Calculated properties

Compound, Symmetry, System, Method, Remark, Result
monoclinic Sb₆SSe₄Te₄, Cm, "atomically thin sheet, N = 2 layers", r2SCAN+D3(BJ), doubtful, orientationally averaged effective hole mass (harmonic average) 0.684 m0
rhombohedral VCrF₆, R-3, -, r2SCAN, doubtful, orientationally averaged effective hole mass (harmonic average) 6.495 m0
monoclinic H₄SnN₂F₂, C2/m, "atomically thin sheet, N = 2 layers", vdW-DF-C09, doubtful, orientationally averaged effective hole mass (harmonic average) 0.892 m0
Al4SbAs2P, P-42m, -, r2SCAN, -, orientationally averaged effective hole mass (harmonic average) 0.263 m0; G_VRH 42.64 GPa; E_Hill 107.1 GPa; maximum zone-centre phonon frequency ω_max of the modelled cell 401.1 cm-1